We ran DFT-HSE06 on N replacing O, plus added H, near the interface of an amorphous HfO2 layer on amorphous InGa3Zn2O8 (2.3 Å into the amorphous InGa3Zn2O8 from interface 1) (remark: one site in one model; includes a wider rearrangement of the stack; not checked against measurements) and found that its E_b (positive if bound) vs. interstitial H 4.9 Å into amorphous InGa3Zn2O8, E_F at the conduction band minimum of amorphous InGa3Zn2O8 is 1.44 eV.